[HSE] Al2 Ir1 Sc1 (space group Cmcm), (001)-oriented surface, 14.0 Å film: calculated bandgap energy = 0.00 eV
[HSE03] Pd7Cu (space group Fm-3m), Fe substituting for Cu, 1 in 4: spin polarization near the Fermi level = -66.49 %, largest single-site spin moment (m_max) = 3.876 μB
[r²SCAN] Al2 Mo2 Nb1 V3 (space group C2): cell volume per atom = 14.8 Å^3/atom
[r2SCAN+SOC] ordered Si0.5Ge0.25Sn0.25 (space group Fmm2), (010)-oriented surface, 9.7 Å film, hydrogen-capped (remark: doubtful: it includes the strain energy of another functional's geometry): surface formation energy with respect to the bulk and H2 molecules = 0.300 J/m2
[GGA-PBEsol] Cd1 Hg4 S6 Zn1 (space group Cm): bulk modulus B = 63 GPa
[HSE] MnP-type ZrTe, (110)-oriented surface, 5.0 Å film: calculated bandgap energy = 0.00 eV
[GGA-PBEsol] Co4 Rh1 Ti1 (space group F-43m), neutral rhodium antisite on the titanium site (Rh(Ti)), 24-atom cell, from the pure elements (remark: doubtful): defect formation enthalpy ΔH_f = 1.81 eV
[HISS] Ta4Nb2VC7 (space group R3m): density of states within about 0.4 eV of the Fermi energy = 0.271 states/eV per atom
[HSE] Y3AlO (space group R-3m): density of states within about 0.4 eV of the Fermi energy = 0.520 states/eV per atom
[WC] Ag1 Al2 In3 Se8 (space group P-4): formation enthalpy = -0.59 eV per atom
[PBEsol+SOC] Al1 Cl4 Cu1 (space group I-4), titanium-for-aluminum substitution (Ti(Al)), 1 in 5: total magnetization of the cell = 1 μB, largest single-site spin moment (m_max) = 0.853 μB, largest single-atom μ_orb (magnitude) = 0.037 μB
[HSE] Ag1 Pt5 (space group P4/mmm), (110)-oriented surface, 5.9 Å film (remark: doubtful: it includes the strain energy of another functional's geometry): E_surf = 1.78 J/m2
[GGA-PBEsol] Cu2FeSiSe4 (space group Fmm2): largest single-site spin moment (m_max) = 3.030 μB
[HSE] ordered Hf0.5Zr0.25Ti0.25N (space group P3m1), sulfur-for-nitrogen substitution (S(N)) (next to 6 Hf), 1 in 16 (remark: doubtful): energy of substitution = 2.75 eV
[HSE] Ge1 Ni3 Rh4 (space group I4/mmm), (100)-oriented surface, 5.7 Å film (remark: doubtful): work function φ = 4.74 eV
[r²SCAN] Ag3 W5 (space group Immm), (100)-oriented surface, 8.3 Å film: E_surf = 2.60 J/m2